gas-phase reaction AlBr3(CO) → AlBr3 + CO; a collision-limit estimate on ωB97M(2)//PBE0-D3(BJ) (remark: not checked against measurements; at the collision or kT/h limit); log10 k_∞ (s⁻¹), upper bound, 300 °C 13.1; log10 k_∞ (s⁻¹), upper bound, 400 °C 13.1
gas-phase reaction TiF4(NH2Me) → TiF4 + MeNH2; a collision-limit estimate on CCSD(T)//PBE0-D3(BJ) (remark: not checked against measurements); log10 k_∞ (s⁻¹), upper bound, 200 °C 7.2; log10 k_∞ (s⁻¹), upper bound, 300 °C 9.0; log10 k_∞ (s⁻¹), upper bound, 400 °C 10.3
the gas-phase reaction SiF3(hfac) → SiF3 + hfac, hfac: hexafluoroacetylacetonato; a collision-limit estimate on CCSD(T)//PBE0-D3(BJ) (remark: not checked against measurements); log10 k_∞ (s⁻¹), upper bound, 200 °C -28.9; log10 k_∞ (s⁻¹), upper bound, 300 °C -20.2; log10 k_∞ (s⁻¹), upper bound, 400 °C -14.1
gas-phase reaction BiH2 → BiH + H; a collision-limit estimate on ωB97M-V//PBE0-D3(BJ) (remark: not checked against measurements; spin-orbit coupling is treated only roughly); log10 k_∞ (s⁻¹), upper bound, 200 °C -7.5; log10 k_∞ (s⁻¹), upper bound, 300 °C -3.6; log10 k_∞ (s⁻¹), upper bound, 400 °C -0.8